First-principles data

1. Zr₅ZnPb₃ (space group P6₃/mcm, No. 193): r2SCAN meta-GGA mass per unit volume 9.57 g/cm3, energy above the convex hull of competing phases -62 meV atom⁻¹, cohesive energy per atom 4.70 eV/atom, Fermi-level density of states 0.62 per eV per atom
2. Mn₁₅Co₄Ga (space group P4/mmm, No. 123): r2SCAN meta-GGA bulk modulus B0 101 GPa